First-principles data

r²SCAN with half a core hole predicts that an O atom (neighbours Zn at 1.91 Å (which has 4 O), Ga at 1.95 Å (5 O), Zn at 2.01 Å (4 O), Zn at 2.02 Å (5 O)) in amorphous Ga-Zn mixed oxide with a molar Ga-to-Zn ratio of 1:2 (defect-free, quenched sample 4, 1 eV broadening, energy scale calibrated to ZnO's measured peak) (remark: such values missed their lab check; a learned potential made the glass) has a rising-edge energy at 0.25 Mb in the O K-edge absorption spectrum of 532.69 eV, a center of mass of the O K-edge XAS spectrum between 528 and 548 eV of 539.43 eV, a location of the 1st of 4 maxima in the O K-edge absorption cross-section of 534.6 eV, an energy of the 2nd of 4 maxima in the oxygen K-edge X-ray absorption spectrum of 538.3 eV, an O K-edge photoabsorption peak location (no. 3 of 4) of 541.3 eV and an energy position of peak 4 of 4 in the O K-edge X-ray absorption near-edge structure of 544.1 eV.

r²SCAN with half a core hole predicts that an O atom (neighbours Ga at 1.85 Å (which has 4 O), Ga at 2.04 Å (5 O), Ga at 2.19 Å (5 O), In at 2.19 Å (7 O)) in InGaZnO4 quenched into the amorphous state at 3 K ps⁻¹ (defect-free, quenched sample 7, 1 eV broadening, energy scale calibrated to ZnO's measured peak) (remark: such values missed their lab check; a learned potential made the glass) has a rising-edge energy at 0.25 Mb in the O K-edge absorption spectrum of 532.59 eV, a center of mass of the O K-edge XAS spectrum between 528 and 548 eV of 539.33 eV, a location of the 1st of 3 maxima in the O K-edge absorption cross-section of 534.7 eV, an energy of the 2nd of 3 maxima in the oxygen K-edge X-ray absorption spectrum of 541.1 eV and an O K-edge photoabsorption peak location (no. 3 of 3) of 544.7 eV.